Relaxed structures from a DFT study of a Si vacancy near the interface of SiO2 on Si(001) (model 3)

They can include metastable forms and reference structures, such as a clean host or a free molecule. Learned potentials proposed many of the starting structures, and made any amorphous part.

A periodic cell (H6O69Si132, charge -3, net moment 1 μB), relaxed in r2SCAN:
207
Lattice="10.8886 0 0 0 10.8886 0 0.5359 0.1607 30.0152" pbc="T T T"
O 2.84 8.217 0.164
O 8.343 2.732 0.266
Si 4.441 4.138 0.688
Si 1.689 7.128 0.658
Si 3.958 9.335 0.676
Si 1.327 1.329 0.767
Si 7.277 1.593 0.828
Si 7.501 7.425 0.827
Si 9.191 9.146 0.8
Si 9.453 3.799 0.882
Si 2.858 5.442 1.901
Si 2.86 0.059 2.015
Si 8.363 5.553 2.018
Si 0.133 8.242 2.025
Si 5.611 8.245 1.991
Si 5.715 2.81 2.117
Si 0.06 2.638 2.221
Si 8.335 10.883 2.151
Si 4.265 6.803 3.325
Si 4.258 1.414 3.379
Si 1.513 4.112 3.367
Si 9.749 6.829 3.433
Si 1.503 9.594 3.416
Si 7.026 4.21 3.464
Si 6.878 9.598 3.464
Si 9.648 1.314 3.594
Si 2.886 2.77 4.739
Si 2.921 8.196 4.716
Si 5.572 0.081 4.821
Si 8.334 2.812 4.848
Si 0.202 5.471 4.792
Si 5.611 5.524 4.8
Si 8.316 8.204 4.753
Si 0.165 10.87 4.868
Si 1.528 1.402 6.132
Si 4.245 4.131 6.12
Si 1.562 6.853 6.121
Si 6.954 1.435 6.167
Si 9.711 4.171 6.204
Si 6.984 6.879 6.187
Si 4.265 9.546 6.162
Si 9.66 9.524 6.187
Si 0.16 2.744 7.507
Si 5.6 2.798 7.507
Si 2.912 5.495 7.5
Si 0.159 8.15 7.506
Si 2.864 10.906 7.481
Si 8.291 10.927 7.52
Si 8.387 5.586 7.593
Si 5.695 8.275 7.594
Si 4.215 1.408 8.807
Si 1.538 4.099 8.831
Si 1.467 9.574 8.839
Si 9.7 1.356 8.868
Si 6.986 4.159 8.861
Si 4.283 6.864 8.872
Si 9.687 7.007 9.051
Si 7.12 9.567 9.053
Si 5.552 0.057 10.15
Si 2.864 2.72 10.197
Si 8.293 2.722 10.205
Si 11.042 5.434 10.156
Si 5.698 5.559 10.247
Si 2.829 8.19 10.188
Si 10.827 10.69 10.248
Si 8.892 8.774 10.816
Si 1.437 1.269 11.432
Si 4.274 4.115 11.514
Si 9.677 4.09 11.544
Si 1.487 6.765 11.542
Si 7.147 6.998 11.503
Si 4.193 9.586 11.522
Si 6.869 1.378 11.566
Si 10.729 8.065 12.593
Si 8.184 10.598 12.557
Si 11.026 2.633 12.813
Si 5.574 8.186 12.799
Si 2.896 5.42 12.876
Si 8.291 5.453 12.9
Si 2.774 10.885 12.905
Si 5.531 2.757 12.966
Si 9.529 1.138 13.884
Si 1.281 9.344 13.965
Si 1.526 4.006 14.181
Si 4.253 6.867 14.179
Si 6.853 9.53 14.21
Si 4.15 1.373 14.336
Si 6.951 4.122 14.299
Si 9.669 6.765 14.28
Si 10.824 10.679 15.296
Si 8.341 2.545 15.381
Si 2.707 8.135 15.422
Si 11.057 5.336 15.557
Si 5.742 5.72 15.624
Si 8.23 8.161 15.578
Si 3.013 2.942 15.712
Si 5.524 10.865 15.653
O 1.008 0.792 16.051
Si 10.043 3.548 16.665
Si 4.186 4.598 16.828
Si 1.752 6.513 16.836
Si 3.909 9.578 16.821
Si 9.354 9.718 16.845
Si 7.234 1.108 16.866
Si 0.773 1.949 17.153
O 2.286 2.546 17.199
Si 6.876 7.125 17.211
O 2.99 5.586 17.407
O 8.307 10.866 17.424
H 3.029 10.484 17.618
H 9.572 3.88 18.028
O 4.965 3.975 18.138
O 6.765 1.998 18.176
O 1.054 7.17 18.174
O 9.962 8.974 18.204
Si 5.314 8.505 18.314
O 11.183 1.203 18.525
Si 6.288 3.389 18.835
O 7.51 4.461 18.918
O 9.536 6.406 18.93
Si 10.592 7.649 18.893
Si 7.945 6.033 19.085
O 5.91 9.797 19.198
O 4.739 7.493 19.513
Si 10.908 1.205 20.097
O 5.843 3.081 20.358
O 11.016 8.085 20.409
O 9.321 1.149 20.49
O 0.662 2.551 20.704
O 7.711 6.338 20.704
Si 5.626 10.367 20.681
O 0.683 10.737 20.713
O 4.646 0.76 20.778
O 3.257 2.94 21.033
Si 4.55 7.643 21.108
Si 4.725 2.317 21.215
Si 10.92 9.394 21.343
O 7.026 10.842 21.324
O 1.578 4.926 21.429
O 3.027 7.234 21.488
O 4.907 9.174 21.53
Si 8.58 0.214 21.593
Si 1.777 3.305 21.577
O 9.345 9.677 21.634
O 5.504 6.664 21.974
Si 7.011 6.113 22.143
Si 2.324 6.047 22.324
O 6.992 4.551 22.615
O 0.787 9.133 22.746
O 5.23 2.507 22.753
O 8.72 0.924 23.036
O 1.533 2.797 23.095
O 3.469 5.232 23.13
O 1.336 6.672 23.439
O 7.705 6.952 23.359
Si 6.218 3.494 23.576
H 1.987 3.228 23.826
Si 0.663 8.055 23.935
O 10.014 7.752 24.245
O 7.233 2.569 24.429
Si 8.111 1.21 24.494
O 5.354 4.348 24.652
Si 3.942 5.12 24.66
Si 8.577 7.22 24.695
O 7.203 10.821 24.957
O 4.095 6.584 25.316
O 1.36 8.622 25.262
O 2.774 4.227 25.351
O 9.362 1.464 25.49
O 8.741 5.828 25.523
O 7.953 8.373 25.662
O 5.446 8.854 25.764
H 2.848 10.577 25.842
Si 6.899 9.573 25.959
O 0.789 2.713 26.185
Si 4.557 7.663 26.439
Si 2.143 9.431 26.427
Si 10.178 2.251 26.643
Si 2.067 3.586 26.659
O 9.367 3.623 26.971
Si 8.997 5.208 27.004
O 3.236 8.38 27.045
O 3.156 2.632 27.369
O 5.329 4.159 27.434
O 5.412 6.835 27.543
O 1.092 9.974 27.527
O 6.962 10.195 27.456
O 1.661 4.8 27.629
O 10.225 6.037 27.688
O 5.405 1.45 27.76
O 7.629 5.39 27.834
O 10.354 1.194 27.857
Si 4.611 2.829 28.054
Si 6.048 5.455 28.131
Si 6.181 0.241 28.542
Si 0.6 5.546 28.603
Si 11.06 10.798 28.586
O 9.97 9.786 29.222
O 1.397 6.744 29.329
O 5.122 10.194 29.325
H 7.754 7.349 29.402
O 7.235 0.955 29.521
O 4.477 3.131 29.631
O 10.903 4.46 29.625
O 5.795 5.373 29.726
O 1.054 0.415 29.824
H 2.402 2.477 29.841

A periodic cell (H6O69Si132, charge -2), relaxed in r2SCAN:
207
Lattice="10.8886 0 0 0 10.8886 0 0.5359 0.1607 30.0152" pbc="T T T"
O 2.845 8.225 0.17
O 8.347 2.741 0.271
Si 4.45 4.149 0.68
Si 1.695 7.133 0.651
Si 3.964 9.347 0.667
Si 1.33 1.339 0.759
Si 7.28 1.6 0.823
Si 7.509 7.437 0.822
Si 9.202 9.161 0.821
Si 9.458 3.811 0.874
Si 2.867 5.452 1.9
Si 2.866 0.072 2.012
Si 8.371 5.567 2.017
Si 0.151 8.248 2.033
Si 5.62 8.259 1.989
Si 5.722 2.821 2.114
Si 8.339 0.017 2.165
Si 0.067 2.651 2.219
Si 4.275 6.813 3.324
Si 4.265 1.426 3.375
Si 1.521 4.124 3.364
Si 9.759 6.837 3.435
Si 1.519 9.607 3.421
Si 7.032 4.223 3.463
Si 6.883 9.611 3.466
Si 9.659 1.338 3.603
Si 2.894 2.781 4.737
Si 2.935 8.207 4.727
Si 5.579 0.094 4.821
Si 0.212 5.483 4.794
Si 5.618 5.534 4.8
Si 8.323 8.214 4.755
Si 8.34 2.833 4.861
Si 0.175 10.885 4.87
Si 1.537 1.416 6.129
Si 4.252 4.141 6.119
Si 1.571 6.861 6.123
Si 6.959 1.448 6.167
Si 9.722 4.198 6.219
Si 6.991 6.89 6.188
Si 9.667 9.536 6.183
Si 4.283 9.563 6.173
Si 8.305 0.055 7.514
Si 0.171 2.757 7.503
Si 5.606 2.81 7.506
Si 2.92 5.504 7.5
Si 0.173 8.171 7.501
Si 2.874 10.922 7.477
Si 8.385 5.613 7.614
Si 5.712 8.277 7.606
Si 4.223 1.418 8.802
Si 1.546 4.108 8.827
Si 1.485 9.586 8.832
Si 9.709 1.374 8.859
Si 6.992 4.165 8.865
Si 4.288 6.87 8.875
Si 9.72 7.032 9.068
Si 7.138 9.595 9.062
Si 5.547 0.062 10.154
Si 2.868 2.725 10.191
Si 8.297 2.724 10.205
Si 11.049 5.43 10.166
Si 5.698 5.559 10.246
Si 2.831 8.194 10.189
Si 10.842 10.706 10.224
Si 8.869 8.748 10.839
Si 1.44 1.271 11.432
Si 4.274 4.114 11.519
Si 9.674 4.087 11.548
Si 1.496 6.759 11.542
Si 7.135 6.985 11.541
Si 4.191 9.583 11.525
Si 6.866 1.382 11.56
Si 8.153 10.572 12.548
Si 10.71 8.029 12.592
Si 11.024 2.627 12.811
Si 5.555 8.177 12.816
Si 2.892 5.41 12.884
Si 8.284 5.432 12.917
Si 2.77 10.88 12.904
Si 5.523 2.746 12.969
Si 9.534 1.109 13.861
Si 1.264 9.341 13.95
Si 1.521 3.995 14.185
Si 4.245 6.848 14.191
Si 6.841 9.511 14.222
Si 4.142 1.365 14.339
Si 6.939 4.104 14.308
Si 9.654 6.747 14.296
Si 10.817 10.665 15.297
Si 8.333 2.51 15.356
Si 2.685 8.12 15.41
Si 11.048 5.317 15.561
Si 5.739 5.706 15.637
Si 8.221 8.15 15.589
Si 3.008 2.934 15.716
Si 5.51 10.854 15.653
O 1.002 0.785 16.037
Si 10.028 3.519 16.646
Si 4.179 4.587 16.84
Si 1.738 6.502 16.839
Si 3.888 9.564 16.81
Si 7.224 1.095 16.862
Si 9.348 9.708 16.852
Si 0.765 1.931 17.153
O 2.276 2.534 17.195
Si 6.868 7.117 17.221
O 2.983 5.582 17.401
O 8.297 10.856 17.419
H 3.011 10.481 17.595
H 9.519 3.853 17.994
O 4.955 3.968 18.148
O 6.76 2.001 18.155
O 1.046 7.167 18.169
O 9.957 8.966 18.203
Si 5.294 8.498 18.315
O 11.175 1.185 18.518
Si 6.284 3.382 18.84
O 7.504 4.457 18.912
O 9.532 6.397 18.921
Si 10.586 7.642 18.899
Si 7.943 6.024 19.094
O 5.881 9.799 19.182
O 4.723 7.485 19.507
Si 10.91 1.196 20.096
O 5.851 3.06 20.358
O 11.01 8.079 20.411
O 9.323 1.144 20.485
O 0.672 2.544 20.686
O 7.712 6.331 20.707
Si 5.618 10.361 20.676
O 0.685 10.727 20.707
O 4.638 0.753 20.783
O 3.262 2.944 21.024
Si 4.542 7.633 21.107
Si 4.723 2.309 21.22
Si 10.919 9.389 21.347
O 7.027 10.834 21.298
O 1.575 4.921 21.427
O 3.019 7.23 21.488
O 4.91 9.162 21.523
Si 8.577 0.21 21.588
Si 1.78 3.3 21.57
O 9.345 9.675 21.635
O 5.498 6.65 21.962
Si 7.005 6.105 22.146
Si 2.317 6.042 22.326
O 6.99 4.544 22.613
O 0.788 9.127 22.747
O 5.227 2.502 22.756
O 8.707 0.925 23.029
O 1.535 2.783 23.083
O 3.466 5.231 23.131
O 1.329 6.665 23.44
O 7.693 6.947 23.36
Si 6.215 3.49 23.579
H 1.987 3.212 23.817
Si 0.657 8.048 23.936
O 10.005 7.752 24.239
O 7.23 2.567 24.435
Si 8.11 1.21 24.492
O 5.353 4.346 24.652
Si 3.942 5.12 24.659
Si 8.572 7.217 24.694
O 7.207 10.819 24.958
O 4.097 6.582 25.318
O 1.35 8.613 25.267
O 2.775 4.226 25.352
O 9.365 1.468 25.483
O 8.741 5.825 25.521
O 7.948 8.365 25.666
O 5.442 8.861 25.766
H 2.832 10.576 25.845
Si 6.899 9.571 25.957
O 0.791 2.712 26.196
Si 4.555 7.667 26.436
Si 2.134 9.425 26.427
Si 10.177 2.25 26.641
Si 2.072 3.586 26.66
O 9.367 3.622 26.978
Si 8.999 5.208 27.001
O 3.232 8.378 27.047
O 3.162 2.635 27.375
O 5.335 4.169 27.436
O 5.414 6.845 27.546
O 1.084 9.962 27.536
O 6.966 10.194 27.457
O 1.673 4.802 27.634
O 10.229 6.037 27.686
O 5.421 1.462 27.764
O 7.636 5.399 27.84
O 10.346 1.189 27.857
Si 4.619 2.837 28.051
Si 6.053 5.466 28.127
Si 6.191 0.246 28.535
Si 0.607 5.551 28.595
Si 11.06 10.801 28.585
O 9.975 9.796 29.248
O 1.397 6.751 29.332
O 5.124 10.207 29.323
H 7.772 7.364 29.396
O 7.245 0.947 29.528
O 4.487 3.137 29.633
O 10.914 4.468 29.627
O 5.803 5.386 29.727
O 1.062 0.429 29.817
H 2.413 2.496 29.848

A periodic cell (H6O69Si132, charge -1, net moment 1 μB), relaxed in r2SCAN:
207
Lattice="10.8886 0 0 0 10.8886 0 0.5359 0.1607 30.0152" pbc="T T T"
O 2.855 8.181 0.172
O 8.356 2.695 0.274
Si 1.702 7.089 0.642
Si 4.455 4.105 0.666
Si 3.975 9.301 0.66
Si 1.337 1.284 0.752
Si 7.288 1.554 0.813
Si 7.514 7.373 0.814
Si 9.204 9.101 0.796
Si 9.47 3.765 0.867
Si 2.872 5.406 1.885
Si 2.876 0.02 2.011
Si 8.374 5.508 2.019
Si 0.16 8.203 2.025
Si 5.628 8.202 1.978
Si 5.724 2.768 2.103
Si 8.344 10.839 2.14
Si 0.082 2.605 2.209
Si 4.28 6.755 3.31
Si 4.277 1.372 3.373
Si 1.532 4.079 3.351
Si 9.763 6.792 3.42
Si 1.543 9.55 3.423
Si 7.036 4.151 3.461
Si 6.887 9.556 3.454
Si 9.68 1.253 3.563
Si 2.902 2.733 4.724
Si 2.964 8.148 4.736
Si 8.326 8.165 4.744
Si 5.586 0.026 4.823
Si 8.343 2.71 4.822
Si 0.216 5.438 4.769
Si 5.616 5.474 4.782
Si 0.196 10.83 4.861
Si 1.564 1.36 6.121
Si 4.253 4.088 6.111
Si 9.732 4.082 6.126
Si 1.568 6.815 6.111
Si 6.966 1.354 6.184
Si 6.985 6.832 6.16
Si 4.329 9.492 6.208
Si 9.672 9.494 6.167
Si 0.202 2.732 7.469
Si 5.599 2.732 7.489
Si 8.338 5.43 7.475
Si 2.924 5.472 7.482
Si 0.144 8.12 7.489
Si 2.891 10.858 7.479
Si 8.337 10.862 7.561
Si 5.789 8.208 7.677
Si 4.266 1.326 8.812
Si 9.698 1.411 8.823
Si 1.568 4.071 8.815
Si 6.944 4.106 8.843
Si 9.677 6.767 8.842
Si 1.474 9.533 8.82
Si 4.276 6.83 8.869
Si 7.302 9.487 9.23
Si 2.899 2.686 10.185
Si 8.289 2.736 10.198
Si 11.038 5.391 10.155
Si 5.617 5.467 10.234
Si 2.844 8.191 10.179
Si 5.624 10.894 10.218
Si 10.976 10.879 10.172
Si 9.274 9.503 11.104
Si 7.059 6.941 11.331
Si 1.486 1.349 11.501
Si 4.208 4.106 11.529
Si 1.445 6.802 11.493
Si 4.186 9.582 11.543
Si 6.834 1.463 11.583
Si 9.65 4.104 11.552
Si 10.723 8.122 12.6
Si 5.591 8.159 12.744
Si 8.161 10.831 12.736
Si 11.026 2.705 12.843
Si 8.224 5.5 12.831
Si 2.852 5.472 12.868
Si 2.797 10.915 12.929
Si 5.493 2.81 13.002
Si 9.554 1.291 14.014
Si 1.27 9.425 13.982
Si 1.524 4.062 14.2
Si 9.586 6.809 14.237
Si 4.242 6.904 14.159
Si 6.831 9.516 14.195
Si 6.926 4.19 14.305
Si 4.144 1.405 14.369
Si 10.822 10.743 15.346
Si 2.697 8.176 15.402
Si 8.313 2.659 15.463
Si 11.03 5.406 15.519
Si 5.714 5.77 15.627
Si 8.211 8.203 15.594
Si 5.526 10.879 15.64
Si 3.003 2.982 15.737
O 1.019 0.85 16.08
Si 10.047 3.639 16.703
Si 4.166 4.646 16.842
Si 1.722 6.572 16.818
Si 3.905 9.604 16.813
Si 7.206 1.148 16.881
Si 9.34 9.761 16.87
Si 0.764 2.006 17.186
O 2.277 2.608 17.221
Si 6.863 7.149 17.22
O 2.951 5.633 17.375
O 8.29 10.915 17.419
H 3.031 10.546 17.569
O 4.94 4.038 18.149
H 9.639 4.009 18.074
O 1.021 7.228 18.141
O 6.685 2.016 18.172
O 9.928 9.008 18.215
Si 5.298 8.526 18.329
O 11.141 1.249 18.527
Si 6.252 3.42 18.849
O 7.498 4.469 18.881
O 9.517 6.437 18.913
Si 10.569 7.682 18.903
Si 7.935 6.035 19.092
O 5.885 9.828 19.182
O 4.734 7.504 19.508
Si 10.887 1.23 20.113
O 5.817 3.117 20.366
O 11.011 8.107 20.406
O 9.301 1.167 20.495
O 0.645 2.577 20.701
O 7.699 6.322 20.699
Si 5.612 10.388 20.68
O 0.67 10.756 20.699
O 4.638 0.783 20.765
O 3.238 2.951 21.034
Si 4.546 7.651 21.113
Si 4.705 2.334 21.226
Si 10.914 9.415 21.349
O 7.017 10.851 21.312
O 1.569 4.944 21.427
O 3.025 7.239 21.482
O 4.897 9.187 21.516
Si 8.568 0.224 21.601
Si 1.761 3.324 21.585
O 9.337 9.688 21.626
O 5.509 6.678 21.97
Si 7.007 6.106 22.151
Si 2.321 6.057 22.328
O 6.981 4.546 22.619
O 0.785 9.15 22.745
O 5.219 2.508 22.758
O 8.709 0.924 23.045
O 1.509 2.809 23.095
O 3.466 5.237 23.128
O 7.723 6.941 23.35
O 1.338 6.689 23.439
Si 6.21 3.489 23.587
H 1.969 3.225 23.832
Si 0.667 8.07 23.937
O 10.019 7.768 24.252
O 7.219 2.558 24.441
Si 8.096 1.198 24.504
O 5.348 4.346 24.659
Si 3.931 5.109 24.66
Si 8.589 7.21 24.692
O 7.191 10.802 24.954
O 2.765 4.201 25.339
O 4.072 6.565 25.334
O 1.374 8.639 25.257
O 9.342 1.441 25.51
O 8.763 5.813 25.514
O 7.945 8.345 25.664
O 5.438 8.833 25.767
Si 6.893 9.547 25.949
H 2.862 10.585 25.879
O 0.787 2.676 26.191
Si 4.548 7.647 26.445
Si 2.152 9.428 26.435
Si 10.173 2.226 26.649
Si 2.066 3.555 26.647
O 9.375 3.606 26.984
Si 9.003 5.191 26.994
O 3.233 8.369 27.062
O 3.159 2.608 27.363
O 5.335 4.136 27.434
O 1.092 9.952 27.542
O 6.967 10.164 27.453
O 1.666 4.769 27.625
O 5.402 6.817 27.555
O 10.224 6.018 27.699
O 5.414 1.426 27.761
O 7.633 5.379 27.823
O 10.349 1.173 27.876
Si 4.615 2.804 28.04
Si 6.052 5.436 28.118
Si 6.189 0.213 28.526
Si 0.606 5.518 28.588
Si 11.052 10.771 28.587
O 9.967 9.748 29.23
O 1.403 6.713 29.329
O 5.131 10.171 29.325
H 7.774 7.294 29.392
O 7.244 0.914 29.521
O 4.48 3.1 29.625
O 10.923 4.436 29.63
O 5.813 5.343 29.724
H 2.424 2.415 29.818
O 1.032 0.369 29.852

A periodic cell (H6O69Si132, charge -1, net moment 1 μB), relaxed in r2SCAN:
207
Lattice="10.8886 0 0 0 10.8886 0 0.5359 0.1607 30.0152" pbc="T T T"
O 2.776 8.212 0.175
O 8.283 2.723 0.269
Si 1.625 7.116 0.636
Si 4.374 4.118 0.669
Si 3.898 9.334 0.658
Si 1.258 1.316 0.756
Si 7.216 1.579 0.808
Si 7.41 7.414 0.815
Si 9.113 9.13 0.792
Si 9.395 3.796 0.863
Si 2.786 5.429 1.884
Si 2.799 0.057 2.006
Si 8.285 5.545 2
Si 0.06 8.224 2.008
Si 5.533 8.245 2.001
Si 5.645 2.789 2.097
Si 8.265 10.874 2.146
Si 10.885 2.637 2.218
Si 4.168 6.791 3.316
Si 4.191 1.41 3.373
Si 1.444 4.114 3.367
Si 6.944 4.196 3.44
Si 9.669 6.818 3.419
Si 1.42 9.592 3.387
Si 6.8 9.609 3.467
Si 9.582 1.302 3.579
Si 2.822 2.768 4.734
Si 2.792 8.177 4.704
Si 8.233 8.195 4.739
Si 5.496 0.09 4.835
Si 8.246 2.783 4.823
Si 0.11 5.464 4.79
Si 5.519 5.502 4.769
Si 0.104 10.868 4.858
Si 1.463 1.404 6.124
Si 4.17 4.129 6.123
Si 1.433 6.849 6.149
Si 6.885 6.856 6.141
Si 4.144 9.538 6.11
Si 6.868 1.465 6.198
Si 9.622 4.127 6.174
Si 9.584 9.523 6.16
Si 8.245 0.043 7.494
Si 10.985 2.747 7.499
Si 2.817 5.488 7.484
Si 8.235 5.495 7.53
Si 5.52 8.212 7.505
Si 2.8 10.91 7.465
Si 5.535 2.853 7.565
Si 10.897 8.159 7.551
Si 4.153 1.417 8.8
Si 1.453 4.118 8.837
Si 1.417 9.556 8.816
Si 9.606 1.401 8.863
Si 4.181 6.819 8.876
Si 6.893 9.577 8.866
Si 6.865 4.258 8.997
Si 9.485 6.854 8.989
Si 5.507 0.079 10.147
Si 2.829 2.749 10.183
Si 8.245 2.776 10.228
Si 10.968 5.457 10.192
Si 2.79 8.204 10.162
Si 10.989 10.908 10.193
Si 8.031 8.19 10.415
Si 5.553 5.694 10.455
Si 1.557 1.307 11.518
Si 4.226 4.089 11.523
Si 1.496 6.768 11.53
Si 4.291 9.466 11.473
Si 9.615 9.51 11.484
Si 6.867 1.39 11.559
Si 9.694 4.058 11.578
Si 5.918 7.849 12.241
Si 10.954 8.091 12.82
Si 8.23 10.836 12.81
Si 11.101 2.657 12.884
Si 2.909 5.423 12.893
Si 2.932 10.836 12.918
Si 5.552 2.768 12.976
Si 8.375 5.393 12.984
Si 4.461 6.872 13.973
Si 6.894 9.328 14.031
Si 9.622 1.276 14.079
Si 1.479 9.393 14.106
Si 1.594 4.02 14.239
Si 6.984 4.118 14.346
Si 9.696 6.769 14.332
Si 4.239 1.351 14.361
Si 2.945 8.094 15.375
Si 10.926 10.702 15.376
Si 8.411 2.647 15.532
Si 5.657 10.771 15.533
Si 11.134 5.362 15.586
Si 5.781 5.746 15.594
Si 8.265 8.169 15.588
Si 3.091 2.92 15.756
O 1.086 0.841 16.111
Si 10.141 3.625 16.785
Si 4.25 4.613 16.827
Si 1.854 6.541 16.82
Si 4.065 9.563 16.787
Si 7.288 1.087 16.861
Si 9.411 9.716 16.866
Si 0.85 1.984 17.231
Si 6.941 7.092 17.224
O 2.373 2.565 17.251
O 3.041 5.574 17.412
O 8.378 10.877 17.426
H 3.138 10.509 17.472
O 6.718 1.941 18.148
O 5.06 4.025 18.118
O 1.121 7.237 18.113
H 9.768 3.979 18.167
O 9.981 8.95 18.208
Si 5.399 8.498 18.339
O 0.33 1.208 18.558
Si 6.34 3.361 18.83
O 7.602 4.395 18.884
O 9.611 6.385 18.921
Si 10.655 7.641 18.891
Si 8.027 5.971 19.087
O 5.993 9.784 19.211
O 4.759 7.497 19.496
Si 10.933 1.202 20.138
O 5.88 3.067 20.342
O 11.082 8.079 20.398
O 9.342 1.143 20.507
O 4.671 0.754 20.739
O 0.682 2.555 20.722
O 7.755 6.272 20.688
Si 5.659 10.365 20.689
O 0.707 10.729 20.734
O 3.283 2.943 20.977
Si 4.572 7.636 21.1
Si 4.742 2.309 21.191
Si 10.94 9.378 21.349
O 7.043 10.856 21.348
O 1.606 4.924 21.431
O 3.053 7.227 21.482
O 4.929 9.168 21.517
Si 8.604 0.192 21.605
Si 1.82 3.304 21.575
O 9.353 9.644 21.588
O 5.54 6.651 21.934
Si 7.035 6.082 22.132
Si 2.349 6.045 22.33
O 6.992 4.529 22.618
O 5.224 2.496 22.732
O 0.768 9.115 22.766
O 8.766 0.865 23.061
O 1.613 2.772 23.086
O 3.496 5.229 23.131
O 7.732 6.933 23.333
O 1.362 6.669 23.444
Si 6.214 3.468 23.572
H 2.049 3.21 23.824
Si 0.663 8.033 23.955
O 10.024 7.7 24.283
O 7.232 2.53 24.403
Si 8.105 1.171 24.494
O 5.35 4.307 24.661
Si 3.944 5.093 24.667
Si 8.568 7.191 24.695
O 7.18 10.791 24.947
O 2.757 4.209 25.345
O 4.087 6.549 25.34
O 1.354 8.617 25.278
O 9.33 1.425 25.52
O 8.685 5.793 25.526
O 7.93 8.344 25.654
O 5.419 8.83 25.761
Si 6.874 9.544 25.945
H 2.818 10.581 25.905
O 0.751 2.701 26.176
Si 4.535 7.644 26.448
Si 2.122 9.414 26.456
Si 2.032 3.57 26.642
Si 10.149 2.229 26.65
O 9.333 3.596 26.991
Si 8.951 5.178 27.003
O 3.218 8.359 27.066
O 3.111 2.61 27.363
O 5.284 4.147 27.443
O 6.924 10.17 27.449
O 1.624 4.778 27.626
O 5.391 6.828 27.565
O 1.061 9.927 27.571
O 10.177 6.018 27.683
O 5.368 1.437 27.761
O 10.344 1.182 27.878
O 7.595 5.358 27.859
Si 4.563 2.812 28.043
Si 6.011 5.438 28.134
Si 6.141 0.219 28.52
Si 0.557 5.528 28.581
Si 11.015 10.769 28.596
O 9.9 9.77 29.227
O 1.344 6.734 29.315
O 5.076 10.182 29.32
H 7.648 7.351 29.394
O 7.192 0.922 29.518
O 4.409 3.109 29.627
O 10.866 4.457 29.633
O 5.745 5.353 29.735
H 2.319 2.452 29.811
O 0.978 0.366 29.873
